Simulation summary

Formula	Symmetry	Case	Method	Result
Na6CuGe2	R-3m	(0001) surface	the study of adsorption in BEEF-vdW (on RPBE's structures)	standard deviation σ_BEEF of the binding energy of adsorbed OH 0.40 eV; standard deviation σ_BEEF of the binding energy of adsorbed OOH 0.56 eV; spread of the binding energy difference between adsorbed OH and OOH across the BEEF-vdW ensemble 0.22 eV
Er2NiCu	Amm2	(001) surface	the study of adsorption in BEEF-vdW (on RPBE's structures)	standard deviation σ_BEEF of the binding energy of adsorbed OH 0.27 eV; standard deviation of the chlorine adsorption energy over the BEEF-vdW ensemble 0.20 eV; σ_BEEF-vdW(ΔE_ads(Cl) − ΔE_ads(OH)) 0.11 eV